{"formula": "amorphous oxide of Ga and Zn in the atomic ratio 1:1", "case": "Ga atom (neighbours O at 1.84, 1.85, 1.89 and 1.94 Å; nearest metal Zn at 3.00 Å; 4.5 Å from the defect) at an O vacancy holding one H (charge 0; as H on metal; the missing O was bonded to 1 Ga and 3 Zn; nearest metals Zn at 1.9 Å, Zn at 2.1 Å, Ga at 2.1 Å, Zn at 3.0 Å and Ga at 3.3 Å)", "xc": "LAK on r2SCAN geometries", "remark": "not checked against measurements; a learned potential made the glass; the structure isn't a minimum in HSE06; it may ionize in a larger cell; the isotropic part lacks core polarization; this form is never the stable one in HSE06", "isotropic ⁶⁹Ga hyperfine coupling [MHz]": 146, "principal ⁶⁹Ga hyperfine value (smallest in size) [MHz]": 145, "principal ⁶⁹Ga hyperfine value (middle in size) [MHz]": 145, "principal ⁶⁹Ga hyperfine value (largest in size) [MHz]": 148}
{"formula": "amorphous oxide of In and Ga in the atomic ratio 1:1", "case": "Ga atom (neighbours O at 1.84, 1.84 and 1.91 Å; H at 1.61 Å; nearest metal Ga at 3.20 Å; 1.61 Å from the defect) at an O vacancy holding one H (charge 0; as H on metal; the missing O was bonded to 1 In and 2 Ga; nearest metals Ga at 1.8 Å, In at 2.1 Å, Ga at 2.8 Å, In at 3.5 Å and Ga at 3.7 Å)", "xc": "LAK on r2SCAN geometries", "remark": "not checked against measurements; a learned potential made the glass; it may ionize in a larger cell; the isotropic part lacks core polarization; this form is never the stable one in HSE06", "isotropic ⁶⁹Ga hyperfine coupling [MHz]": 37.3, "principal ⁶⁹Ga hyperfine value (smallest in size) [MHz]": 31.9, "principal ⁶⁹Ga hyperfine value (middle in size) [MHz]": 32.5, "principal ⁶⁹Ga hyperfine value (largest in size) [MHz]": 47.6}
{"formula": "amorphous Ga2O3", "case": "Ga atom (neighbours O at 1.83, 1.83, 1.86 and 1.88 Å; nearest metal Ga at 2.82 Å; 4.97 Å from the defect) at an O vacancy holding one H (charge 0; as H on metal; the missing O was bonded to 3 Ga; nearest metals Ga at 1.9 Å, Ga at 2.1 Å, Ga at 2.3 Å, Ga at 3.1 Å and Ga at 3.1 Å)", "xc": "HSE06 on r2SCAN geometries", "remark": "not checked against measurements; a learned potential made the glass; this method's Ga and In couplings were 30 to 70% too small in two measured radicals; the isotropic part lacks core polarization; this form is never the stable one in HSE06", "isotropic ⁶⁹Ga hyperfine coupling [MHz]": 102, "principal ⁶⁹Ga hyperfine value (smallest in size) [MHz]": 98.0, "principal ⁶⁹Ga hyperfine value (middle in size) [MHz]": 99.0, "principal ⁶⁹Ga hyperfine value (largest in size) [MHz]": 109}
{"formula": "amorphous Ga-Zn oxide (Ga:Zn = 5:1)", "case": "Ga atom (neighbours O at 1.83, 1.85 and 1.87 Å; H at 1.61 Å; nearest metal Ga at 3.09 Å; 1.61 Å from the defect) at an O vacancy holding one H (charge 0; as H on metal; the missing O was bonded to 3 Ga; nearest metals Ga at 2.0 Å, Ga at 2.0 Å, Ga at 2.1 Å, Ga at 3.2 Å and Ga at 3.4 Å)", "xc": "HSE06 on r2SCAN geometries", "remark": "not checked against measurements; a learned potential made the glass; it may ionize in a larger cell; this method's Ga and In couplings were 30 to 70% too small in two measured radicals; the isotropic part lacks core polarization; this form is never the stable one in HSE06", "isotropic ⁶⁹Ga hyperfine coupling [MHz]": 243, "principal ⁶⁹Ga hyperfine value (smallest in size) [MHz]": 234, "principal ⁶⁹Ga hyperfine value (middle in size) [MHz]": 235, "principal ⁶⁹Ga hyperfine value (largest in size) [MHz]": 262}